RuAl (space group #221), F bound to the Al vacancy; PBEsol on rescaled r²SCAN geometries (remark: not checked against measurements; the lone vacancy reconstructs, with one Ru atom moved from its own site to a site of Al); log10 of the vacancy concentration per host atom required to trap 50% of the F at 100 °C: -43.7; log10 of the vacancy concentration per host atom required to trap 50% of the F at 400 °C: -24.4; log10 of the vacancy concentration per host atom required to trap 50% of the F at 800 °C: -15.4
CoSi (space group #198), F bound to the Co vacancy; RPBE on rescaled r²SCAN geometries (remark: not checked against measurements); log10 of the vacancy concentration per host atom required to trap 50% of the F at 100 °C: -38.1; log10 of the vacancy concentration per host atom required to trap 50% of the F at 400 °C: -21.5; log10 of the vacancy concentration per host atom required to trap 50% of the F at 800 °C: -13.8
TiSi2 (space group #70), F bound to the Ti vacancy; RPBE on rescaled r²SCAN geometries (remark: not checked against measurements); log10 of the vacancy concentration per host atom required to trap 50% of the F at 100 °C: -25.2; log10 of the vacancy concentration per host atom required to trap 50% of the F at 400 °C: -14.2; log10 of the vacancy concentration per host atom required to trap 50% of the F at 800 °C: -9.1
Al (space group Fm-3m), F trapped at a vacancy; r2SCAN (remark: not checked against measurements); log10 of the vacancy concentration per host atom required to trap 50% of the F at 100 °C: -15.0; log10 of the vacancy concentration per host atom required to trap 50% of the F at 400 °C: -8.5; log10 of the vacancy concentration per host atom required to trap 50% of the F at 800 °C: -5.5
Ir (space group #225), F–vacancy complex; r²SCAN+rVV10 on rescaled r²SCAN geometries (remark: not checked against measurements); log10 of the vacancy concentration per host atom required to trap 50% of the F at 100 °C: -57.7; log10 of the vacancy concentration per host atom required to trap 50% of the F at 400 °C: -32.7; log10 of the vacancy concentration per host atom required to trap 50% of the F at 800 °C: -21.2
Cu (space group Fm-3m), F trapped at a vacancy; r2SCAN (remark: not checked against measurements; it has a very soft mode at the vacancy, so its vibrations are rough); log10 of the vacancy concentration per host atom required to trap 50% of the F at 100 °C: -30.3; log10 of the vacancy concentration per host atom required to trap 50% of the F at 400 °C: -17.7; log10 of the vacancy concentration per host atom required to trap 50% of the F at 800 °C: -11.9
IrAl (space group #221), F bound to the Al vacancy; r²SCAN+rVV10 on rescaled r²SCAN geometries (remark: not checked against measurements; the real crystal is probably full of vacancies, unlike this ideal one); log10 of the vacancy concentration per host atom required to trap 50% of the F at 100 °C: -27.1; log10 of the vacancy concentration per host atom required to trap 50% of the F at 400 °C: -15.0; log10 of the vacancy concentration per host atom required to trap 50% of the F at 800 °C: -9.4
TiAl (space group P4/mmm), F trapped at a vacancy of Al; r²SCAN+rVV10 on rescaled r²SCAN geometries (remark: not checked against measurements; run without spin, though r2SCAN would give the crystal moments); log10 of the vacancy concentration per host atom required to trap 50% of the F at 100 °C: -27.9; log10 of the vacancy concentration per host atom required to trap 50% of the F at 400 °C: -15.7; log10 of the vacancy concentration per host atom required to trap 50% of the F at 800 °C: -10.0